Calculated properties

When Ga-site Ge in triclinic In2GaAl3As6 in P1, No. 1 (on 1 of 4 sublattice sites) is calculated with DFT-HSE06 (remark: doubtful), the energy of substitution is 1.82 eV.

We ran rVV10 on Zn substituting for Nb in Nb in Im-3m (1 in 32) (remark: doubtful: it includes the strain energy of another functional's geometry) and found that its energy of substitution is 0.09 eV.

We ran DFT-PBEsol on a neutral vacancy on the Co sublattice (next to 6 Co and 6 Pd) in hexagonal Co2Pd in P-62m, No. 189 (periodic cell with 36 atoms) and found that its electronic density of states near the Fermi level (within about 0.4 eV) is 0.987 states/eV per atom, its spin polarisation near the Fermi level is -69.33 %, its net spin magnetisation per cell is 45.43 Bohr magnetons and its maximum site-projected spin moment is 1.909 Bohr magnetons.

When a (010)-oriented film of TiPd (thickness t ≈ 11 Å (ordered-cell indices), Au substitution at the outermost Pd sites) is calculated with HISS, the electronic density of states near the Fermi level (within about 0.2 eV) is 0.772 states/eV per atom.

We ran vdW-DF-C09 on a (10-10)-oriented hexagonal Hf2ZrMo3N6 surface in P-62m, No. 189 (slab thickness = 13.2 Å) and found that its electronic density of states near the Fermi level (within about 0.2 eV) is 0.396 states/eV per atom.

When trigonal MgCd2STe2 in P3m1, No. 156 is calculated with PET-MAD-S 1.6+D3(BJ) (machine-learned potential), the E_form is -0.78 eV per atom.

When monoclinic Mn2Ta2O7 in C2/m, No. 12 is calculated with DFT-HSE06 (remark: not the ground state), the cell volume per atom is 14.4 Å^3/atom.

We ran DFT-r2SCAN on a (010)-oriented orthorhombic CrFe2Rh3 surface in Cmmm, No. 65 (slab thickness = 5.6 Å) and found that its electronic density of states near the Fermi level (within about 0.2 eV) is 1.087 states/eV per atom, its spin polarisation near the Fermi level is 6.77 % and its maximum site-projected spin moment is 3.289 Bohr magnetons.

When Te-site Br (site 2 of 2) in trigonal NbWSe3Te in P3m1, No. 156 (on 1 of 6 sublattice sites) is calculated with optB88-vdW, the electronic density of states near the Fermi level (within about 0.4 eV) is 0.466 states/eV per atom.

We ran MACE-MPA-0 (machine-learned potential) on tetragonal Ir4Cu in I4/m, No. 87 and found that its cell volume per atom is 13.9 Å^3/atom.

When a neutral Sb self-interstitial in tetragonal InB4PSb4 in I-4, No. 82 (30-atom simulation cell, with respect to the elemental phases) is calculated with DFT-HSE06 (remark: doubtful: it includes the strain energy of another functional's geometry), the formation energy is 5.27 eV.

We ran DFT-r2SCAN on a neutral Hf-on-Au antisite defect in orthorhombic Hf2ZrRhAu2Al3 in Amm2, No. 38 (periodic cell with 36 atoms) and found that its mean outward displacement of first-shell atoms from the defect site is 0.052 Å and its largest atomic shift in the host crystal is 0.203 Å.